DFT results

compound	space group	case	theory	remark	result
dissociation of SiHN(C(CH3)(NCH3))(CH3)* into SiN(C(CH3)(NCH3))(CH3)* and H* on Ru(10-15)	-	-	r2SCAN+rVV10//rev-vdW-DF2	not checked against measurements	reaction energy relative to isolated adsorbed species, without coadsorbate interactions -0.64 eV
the reaction RuH(PF3)* → Ru(PF3)* + H* on Al-terminated RuAl(100)	-	-	rev-vdW-DF2	this method missed its lab check	activation energy from the adsorbed reactant 0.75 eV
amorphous indium zinc oxide with an atomic In:Zn ratio of 1:5	-	O atom (bonded to 4 Zn; 3.52 Å from the defect) at an O vacancy holding one H (charge +1; as H on metal; the missing O was bonded to 1 In and 3 Zn; nearest metals Zn at 1.9 Å, Zn at 2.0 Å, In at 2.4 Å, Zn at 2.8 Å and Zn at 3.1 Å)	r2SCAN	such values missed their lab check; a learned potential made the glass	electric quadrupole coupling constant C_Q of the O-17 nucleus -2.80 MHz; quadrupolar asymmetry parameter η_Q 0.32
dissociation of adsorbed Cp into adsorbed cyclo[CCHCHCHCH] and an adsorbed H atom on Co(0001)	-	-	harmonic transition-state theory on r2SCAN+rVV10//rev-vdW-DF2	the same calculation in rev-vdW-DF2 missed its lab check on barriers	log₁₀ of the forward rate constant k_f (s⁻¹) at 200 °C 0.4; log₁₀ of the forward rate constant k_f (s⁻¹) at 300 °C 2.7; log₁₀ of the forward rate constant k_f (s⁻¹) at 400 °C 4.4; log10 k_b (s⁻¹ per site, unit coverages) at 300 °C 7.7
dried amorphous SiO2, with strained, exposed Si and 1.4 free OH per nm²	-	F atom (bonded to Si of the surface) of reacted BF3 (split into BF2 (on O) and F (on Si)), coverage 0.69 per nm²	r2SCAN on r2SCAN+rVV10 geometries	one small patch, and a learned potential made the glass; the surface is metastable, as it has a lower form; other products may be lower	ground-state QTAIM charge of F -0.84 e; q_Bader(F) with the core hole (hole charge included) 0.01 e; ΔN_Bader of the adsorbate (core-hole state minus ground state, overestimates charge transfer) 0.15
V_O in amorphous In-Ga-Zn-O (In:Ga:Zn = 1:4:1 at. ratio)	-	per-site values, averaged	HISS + transition-state theory with r2SCAN prefactors	a learned potential made the glass; not checked against measurements	base-10 logarithm of the transition-state-theory rate (per second) for the lowest-barrier vacancy hop, q = +2, 100 °C 2.4; base-10 logarithm of the transition-state-theory rate (per second) for the lowest-barrier vacancy hop, q = +2, 250 °C 5.5; base-10 logarithm of the transition-state-theory rate (per second) for the lowest-barrier vacancy hop, q = +2, 400 °C 7.3
two-atom system of uncharged Sc and Ga in free space	-	pair energy minus the sum of the isolated-atom energies, lowest state found	scalar-relativistic PBE0	not checked against measurements	E_int at R = 0.5 Å 1164.4 eV; E_int at R = 0.6 Å 621.4 eV; E_int at R = 0.7 Å 362.3 eV; E_int at R = 0.8 Å 226.6 eV; E_int at R = 0.9 Å 147.1 eV; E_int at R = 1 Å 96.76 eV
neutral complex [NbO(H3SiO4)(OH)2(H2O)2] in water	-	distorted octahedral, singlet, ligand bound by 1 O, protonated at O ×3; ligand, in any protonation state: silicate	B3LYP-D4/C-PCM with no outer waters	-	O–H bond length for the most positively charged H 0.970 Å; zero-point energy 330.5 kJ mol⁻¹; coordination number of Nb 6
bcc tantalum	-	-	PBEsol + Boltzmann transport	the mean free path is too short for Boltzmann transport to be reliable	electron mean free path at 295 K, ρλ/ρ_ph 3.40 nm; current-weighted electron mean free path at 295 K 3.79 nm
half-monolayer (2×1) phase of O in triply coordinated sites on Mo(110)	-	surface Mo atom (bonded to 2 O and 10 Mo, and to N of the adsorbate; 0.9 Å below the adsorbate-free surface's top heavy atom) beside intact adsorbed NMe3, coverage 0.89 × 10¹⁴ cm⁻²	r2SCAN+rVV10	-	smallest bonded Mo–O distance 2.06 Å; distance from Mo to its farthest bonded O neighbor 2.07 Å; smallest bonded Mo–Mo distance 2.57 Å; largest bonded Mo–Mo distance 3.31 Å; surface–adsorbate Mo–N bond length 2.64 Å
diamond cubic Si	Fd-3m	As on Si's site next to Te on Si's site, charge +1, atom: Te with 3 Si at 2.59 Å, part of the defect	PBEsol ΔSCF on r2SCAN geometries	such values missed their lab check, which had only other elements; one k-point can split like atoms by about 0.3 eV	Te 3d core-level binding energy shift relative to substitutional Te on the Si site in charge state +2 -0.90 eV
bixbyite indium oxide	Ia-3	Cu_In defect, charge 0, spin 1, on the In site with 6 O at a mean 2.18 Å, about S6 symmetry, nucleus: In with 6 O at 2.14 to 2.23 Å, 6.36 Å from the atom with the most spin, mean of 6 alike	DD-PBE0 on HSE06 geometries	-	∫(ρ↑ − ρ↓) dV over the atom's Voronoi cell 0.000 electrons
interstitial H in amorphous In-Zn oxide (In:Zn = 1:2)	-	26 sampled sites that can trap electrons, Fermi level at the conduction band minimum	HSE06 (relaxed in HSE06)	a learned potential made the glass	proportion of sites with a stable charge of +1 100 %
gaseous CrO(OH)	-	name: hydroxooxochromium	ωB97M-V//ωB97X-D3(BJ)	-	spin multiplicity of the ground state 4
amorphous multicomponent oxide with In, Ga and Zn cations in a mole ratio of 5:1:6	-	Zn atom (bonded to 4 O; 4.00 Å from the defect) at an O vacancy holding two H (charge 0; as two H on metals; the missing O was bonded to 2 In and 1 Ga; nearest metals Ga at 1.8 Å, In at 2.1 Å, Zn at 3.0 Å, In at 3.2 Å and Zn at 3.4 Å)	HSE06 on r2SCAN geometries	such values missed their lab check; a learned potential made the glass; includes a lasting rearrangement of the glass	⁶⁷Zn C_Q 21.4 MHz
underdense amorphous InGaZnO4 of density 4.75 g/cm³	-	H atom (neighbours Zn at 1.64 Å (which has 3 O), In at 2.12 Å (4 O), Zn at 2.13 Å (4 O); nearest O at 2.48 and 2.61 Å) at interstitial H (charge -1; as H on metal; nearest metals Zn at 1.6 Å, In at 2.1 Å, Zn at 2.1 Å, Ga at 3.0 Å and In at 3.2 Å)	r2SCAN	such values missed their lab check, which had only other elements; a learned potential made the glass; usually not the lowest form at this charge	C_Q(²H) 0.050 MHz; quadrupolar asymmetry parameter η_Q 0.58
reactant-side complex (gas-phase oxidative addition, Co(CO)3 + HI → CoHI(CO)3)	-	spin multiplicity 2	PW6B95-D3(BJ)//ωB97X-D3(BJ)	not checked against measurements	enthalpy at 298 K with respect to the infinitely separated reactants -31.4 kJ mol⁻¹
the aqueous equilibrium [In(NH3)(H2O)5]³⁺ + NH3 ⇌ [In(NH3)2(H2O)4]³⁺ + H2O	-	-	ωB97M-V/SMD//B3LYP-D4 with 12 explicit outer waters	this method missed its lab check; the method's mean absolute error on like measurements is 1.8 log units	log K for binding at 25 °C 2.4; ΔG° of reaction at 25 °C -13.5 kJ mol⁻¹
gaseous Ga(nacnac)3	-	nacnac: N,N'-dimethyl-2,4-pentanediiminato	PBE0-D3(BJ)	-	dipole moment 0.06 D; HOMO energy, E_HOMO -4.98 eV; calculated HOMO-LUMO energy gap 4.51 eV; ZPE 1535.9 kJ mol⁻¹; standard-state entropy at 298 K 822 J/(mol K); wavenumber of the strongest IR-active mode in the harmonic approximation 1587 cm^-1
clean (001) face of TiSi2 in the C54 structure	-	surface Ti atom (bonded to 8 Si, and to O of the adsorbate; 0.1 Å above the adsorbate-free surface's top heavy atom; one of 2 alike) beside reacted MoO2Cl2 (split into ClMoO2 (on Si and Ti) and Cl (on Ti)), coverage 0.64 × 10¹⁴ cm⁻²	r2SCAN ΔSCF on r2SCAN+rVV10 geometries	its lab check passed, but had no case like this; the thin slab distorts; the surface is metastable, as it has a lower form; its calibration, in a metal, may not carry over; other products may be lower	Ti 2p3/2 core-electron binding energy (CEBE) from E_F on a scale anchored to one measured line 454.21 eV
reaction Si2* → 2 Si* on Si-terminated PtSi(011) (axes b < a < c)	-	-	optB88-vdW//rev-vdW-DF2	not checked against measurements	reaction energy relative to isolated adsorbed species, without coadsorbate interactions 0.31 eV
interstitial Rh in amorphous Ru50Ti50	-	initially placed in the largest voids and relaxed, averaged over sites	r2SCAN	a learned potential made the glass	Bader charge of Rh at the transition state of the easiest hop -1.20 e; volume enclosed by the zero-flux surfaces around Rh at the lowest-barrier hop's saddle point 20.3 Å^3; μ(Rh) at the saddle point, lowest-barrier hop 0.0 μB; nearest-neighbor distance of Rh at the saddle point of the lowest-barrier hop 2.33 Å
zinc-blende GeSi	F-43m	Ru_Ge defect, ordered model, charge q = 0	r2SCAN	-	distance of the ruthenium atom from its nominal lattice position 0.00 Å
SiI3 adsorbed on Ru/Si-terminated CsCl-type RuSi(110)	-	-	optB88-vdW//rev-vdW-DF2	the same calculation in rev-vdW-DF2 missed its lab check	formation energy E_f with respect to gaseous HI, SiH4 and H2 -4.44 eV